Simulation summary

[r2SCAN+rVV10] hexagonal MnSb (10-11) on top of tetragonal BaS₃ (100) (remark: this method failed a lab check: work of separation): W_sep = 2.08 J m-2
[r2SCAN+rVV10] cubic antiperovskite Ca₃PN (100) on top of cubic RbCl (100): W_sep = 0.43 J m-2, shortest film–substrate distance = 2.87 Å, interface dipole Δ = 0.99 eV